DFT results

## gaseous Si(OEt)4
PBE0-D3(BJ) results
dipole moment: 0.00 D
HOMO energy: -7.91 eV
calculated HOMO-LUMO gap: 7.79 eV
zero-point energy: 752.5 kJ/mol
standard entropy at 298 K: 553 J/(mol K)
harmonic wavenumber of the strongest infrared band: 1158 cm-1

## an isolated pair of neutral Sc and Cs atoms, lowest electronic state found, positive if the Cs end is positive
scalar-relativistic r2SCAN results
dipole moment (0.6 Å apart): -5.05 D
dipole moment (0.7 Å apart): -3.02 D
dipole moment (0.8 Å apart): -1.26 D
dipole moment (0.9 Å apart): 0.13 D
dipole moment (1 Å apart): 1.96 D
dipole moment (1.1 Å apart): 1.64 D

## gaseous RuH(CH3)(CO)2
ωB97X-D3(BJ) results
dipole moment: 2.28 D

## C–Te pair (neutral atoms, isolated), lowest-lying state found, taken as positive with the positive pole at Te
scalar-relativistic r2SCAN results
dipole moment (0.45 Å apart): 2.79 D
dipole moment (0.5 Å apart): 2.83 D
dipole moment (0.6 Å apart): 2.23 D
dipole moment (0.7 Å apart): -2.11 D
dipole moment (0.8 Å apart): -1.72 D
dipole moment (0.9 Å apart): -1.40 D